First-principles data

| formula | system | method | remark | result |
|---|---|---|---|---|
| a-SiO$_{2}$ with a surface OH coverage of 4.1 per nm² | reaction O-H* + HfCl4 → O-HfCl3* + HCl at a full inhibitor layer of benzotriazole (bound by benzotriazole + OH* → C6H4N3* + H2O; 2.1 per nm²), less one molecule per cell,, 1.45 nm² cell, gas at 10 Pa | transition-state theory on ωB97M-V//r²SCAN+rVV10 | not checked against measurements; one patch of a glass that a learned potential made; the reference layer relaxed to a lower form; the slab has a lower form; with estimated vibrations | Arrhenius activation energy of the reaction from the adsorbed state (250 °C) 1.27 eV; log10 of the rate constant of the reaction from the adsorbed state in s⁻¹ (250 °C) 0.9; log10 of the reverse rate constant in s⁻¹ (250 °C) 10.7; log10 of the reaction probability per collision (250 °C) -1.4 |
| clean Ru(0001) | reaction Hf(NMe2)4 → C8H23HfN4* + H* (by C-H scission; Hf(NMe2)4 = tetrakis(dimethylamido)hafnium) at a full inhibitor layer of trimethoxy(propyl)silane (bound by Si(nPr)(OMe)3 → SiC6H15O3* + ½ H2; 1.9 per nm²), less one molecule per cell,, 1.57 nm² cell, gas at 10 Pa | transition-state theory on r²SCAN+rVV10 | not checked against measurements; an unconfirmed saddle; with estimated vibrations | Arrhenius activation energy of the reaction from the adsorbed state (250 °C) 0.27 eV; log10 of the prefactor of the reaction from the adsorbed state in s⁻¹ (250 °C) 13.1; log10 of the rate constant of the reaction from the adsorbed state in s⁻¹ (250 °C) 10.5; log10 of the reverse rate constant in s⁻¹ (250 °C) 5.4; log10 of the reaction probability per collision (250 °C) 0.0 |